Calculated properties

barium nickelate (space group P6_3mc), uniaxially strained by +3% along [11-20] / HSE06 / theoretical smallest direct gap 3.249 eV
CuMoV2 (space group P4/nmm) / MACE-MPA-0 (machine-learned potential) / shear modulus (Hill average) 52.81 GPa / Young's modulus (Hill average) 145.6 GPa / elastic constant C11 306.4 GPa / elastic constant C12 156.2 GPa / elastic constant C13 142.0 GPa / elastic constant C33 309.8 GPa
Pt2W (space group Immm), (001) in-plane biaxial strain of +2% / HSE06 / density of states within about 0.2 eV of the Fermi level 0.426 states/eV per atom / mean Fermi velocity 6.932 10⁵ m/s / energy relative to the unstrained cell 23.04 meV/atom / mean in-plane stress, positive in tension 11.91 GPa
NbCuF6 (space group Fm-3m) / PBEsol (remark: doubtful) / hole mass (harmonic mean over directions) 2.500 m_e
RhIrHfMg (space group F-43m) / PBEsol / theoretical band gap 0.00 eV
SnO2 (space group Pbca) / r2SCAN / lowest optical phonon at the zone centre (negative if imaginary) 91.06 cm⁻¹ / mean electronic relative permittivity 4.023 / long-wavelength refractive index (mean over directions) 2.006 [measured: SnO2 (P42/mnm): refractive index 2.09 (at 589 nm); SnO2 (rutile, P42/mnm): electronic permittivity 3.9]
Y6C2NO3 (space group C2/m) / PBEsol / bulk modulus 150 GPa
SrHOBr (space group P6_3mc) / MS2 (remark: doubtful: it includes the strain energy of another functional's geometry) / formation energy -2.12 eV per atom
Sb4S5 (space group P2_1), under 2 GPa / N12-SX / theoretical smallest direct gap 1.893 eV
ScGeSbS4 (space group R3m) / rVV10 / volume 23.0 Å³ per atom
In3GaSeS3 (space group Pm), -2% biaxial strain in the (001) plane / r2SCAN (remark: without LO-TO splitting) / highest zone-center phonon frequency 343 cm⁻¹
TlSrKCl6 (space group P312) / HSE06+BSE / binding energy of the lowest direct exciton 1.879 eV / energy of the lowest bright exciton 2.398 eV
Zn2CdBe3S6 (space group P3m1) / PET-OMat-S (machine-learned potential) / bulk modulus 72 GPa
SrHg2In2 (space group I4/mmm) / OFR2 / formation energy -0.41 eV per atom
NbLaBa2O6 (space group R-3) / PBEsol / lowest optical phonon at the zone centre (negative if imaginary) 31.20 cm⁻¹ / mean electronic relative permittivity 4.939 / long-wavelength refractive index (mean over directions) 2.222 / birefringence (extraordinary less ordinary index) -0.029
BeMgCsF5 (space group P1) / PET-MAD-S 1.6 (machine-learned potential) / lowest optical phonon at the zone centre (negative if imaginary) 38.01 cm⁻¹
GaBaKO3 (space group C2/m) / HSE06 / formation energy -1.95 eV per atom
ordered PtSi0.75Ge0.25 (space group Pm), uniaxially strained by -3% along [001] / r2SCAN / volume 15.3 Å³ per atom
VWSi2 (space group P-6m2) / RPA@r²SCAN / formation energy -0.12 eV per atom
LiKO (space group P4/nmm) / AK13 / mean electronic relative permittivity 2.721 / long-wavelength refractive index (mean over directions) 1.650 / birefringence (extraordinary less ordinary index) 0.009
AgSc2Si2 (space group P4/mbm) / LDA (VWN) / density of states within about 0.2 eV of the Fermi level 0.520 states/eV per atom
OsCs2O2F4 (space group C2/m) / SevenNet-l3i5 (machine-learned potential) / elastic Debye temperature 148.0 K
Zn4Cd2MgO7 (space group Cm), +1% (001) biaxial strain, out-of-plane dimension fixed / HSE06 / theoretical smallest direct gap 2.390 eV / energy relative to the unstrained cell 2.410 meV/atom / mean in-plane stress, positive in tension 3.513 GPa
ordered Mo0.25W0.75O3 (space group Pm) / HLE17 / theoretical smallest direct gap 1.490 eV
AlZnRhIr (space group F-43m) / PBEsol / resistivity at 300 K 2.9 μΩ cm
Al2AgLiS4 (space group I-4) / DSH / theoretical band gap 4.75 eV
GaAlB2N4 (space group Amm2), +0.8% biaxial strain in the (001) plane / DD-PBE0 / theoretical band gap 4.70 eV
HfRuIrAl (space group F-43m), on the lattice of TiRuIrAl / r2SCAN / lowest optical phonon at the zone centre (negative if imaginary) 207.3 cm⁻¹
SnIn (space group Pmmn) / optB86b-vdW / volume 26.9 Å³ per atom
MgYAl (space group P63/mmc) / r2SCAN / formation energy -0.34 eV per atom
NiCaPN (space group P4/nmm) / MACE-MPA-0 (machine-learned potential) / volume 13.7 Å³ per atom
Al2Mg2CaSe6 (space group P1) / WC / volume 27.6 Å³ per atom